DFT results

SrCaAu₂Zn₂ (P3̄m1), (112̄0)-oriented surface, 11.3 Å thick
functional: GGA-PBEsol
density of states within about 0.2 eV of the Fermi level: 0.552 states/eV per atom

HfPt₈ (I4/mmm), (100)-oriented surface, 16.8 Å thick
functional: HSE
density of states within about 0.2 eV of the Fermi level: 0.696 states/eV per atom

YRhZn, (101̄0) thin film, film thickness ~12 Å, plane indexed on the ordered lattice, Pd replacing the outermost Rh atoms
functional: r²SCAN
remark: doubtful
density of states within about 0.2 eV of the Fermi level: 0.493 states/eV per atom

TiMnIrZn (F-43m), (110) surface, 4.2 Å film
functional: mBEEF
remark: doubtful
density of states within about 0.2 eV of the Fermi level: 0.739 states/eV per atom
spin polarisation near the Fermi level: -40.87 %
largest spin moment on one atom: 3.949 μB

Mo₂C (P3̄1m), (101̄0)-oriented surface, 18.0 Å thick
functional: optPBE-vdW
density of states within about 0.2 eV of the Fermi level: 0.752 states/eV per atom

Fe2IrAl3 (P4/mmm), (110) surface, 6.2 Å film
functional: HSE
density of states within about 0.2 eV of the Fermi level: 0.271 states/eV per atom
spin polarisation near the Fermi level: 16.04 %
largest spin moment on one atom: 2.862 μB

Co₂Ni₈Zn (C2/m), (001)-oriented surface, 10.6 Å thick
functional: r²SCAN
density of states within about 0.2 eV of the Fermi level: 0.826 states/eV per atom
spin polarisation near the Fermi level: -63.98 %
largest spin moment on one atom: 2.159 μB

Sr₄Ag (Fdd2)
functional: GGA-PBEsol
density of states within about 0.2 eV of the Fermi level: 0.917 states/eV per atom

HfN (P6₃/mmc)
functional: r²SCAN+D3(BJ)
density of states within about 0.2 eV of the Fermi level: 0.252 states/eV per atom

PtNi₂Al₃ (P3̄m1), (101̄0)-oriented surface, 3.6 Å thick
functional: HSE
remark: doubtful
density of states within about 0.2 eV of the Fermi level: 0.425 states/eV per atom

TiNb₂Si₂ (P4/mbm), (101)-oriented surface, 9.2 Å thick
functional: DFT-LDA
density of states within about 0.2 eV of the Fermi level: 0.591 states/eV per atom

La2InGa (Fm-3m), (110) surface, 13.5 Å film
functional: v2-sregTM
density of states within about 0.2 eV of the Fermi level: 0.774 states/eV per atom